Calculated properties

[PBEsol] Ca1 O2 S1 (Aea2, no. 41) (remark: doubtful: the cell and its end members may not have kept one structure): E_mix (ref. CaO3 and CaS3, both Aea2) = -551.4 meV per atom